orthorhombic Cu2Mg2O5Zn in Imm2 | r²SCAN+rVV10 | density of states within about 0.2 eV of the Fermi level: 0.228 states/eV per atom | spin polarisation near the Fermi level: -99.00 % | largest spin moment on one atom: 0.647 μB
Ti7Mo in P4/mmm | LDA | volume: 15.6 Å³/atom